First-principles data

alpha-aluminium oxide in #167, vanadium-for-aluminum substitution, charge 0, spin 1, about C3 symmetry, nucleus: Al with 6 O at 1.85 to 1.97 Å, 2.81 Å from the atom with the most spin, mean of 3 alike by r2SCAN on HSE06 geometries (remark: the isotropic part lacks core polarization) → isotropic ²⁷Al hyperfine coupling a 2.85 MHz, axial ²⁷Al hyperfine coupling b (A∥ = a + 2b) 0.84 MHz
wurtzite AlN in P63mc, Re on Al's site, charge -1, spin 5/2, about C3v symmetry, nucleus: Al with 4 N at 1.85 to 1.90 Å, 3.02 Å from the atom with the most spin, mean of 9 alike by r2SCAN on HSE06 geometries (remark: the isotropic part lacks core polarization) → isotropic ²⁷Al hyperfine coupling a 3.31 MHz, axial ²⁷Al hyperfine coupling b (A∥ = a + 2b) -0.42 MHz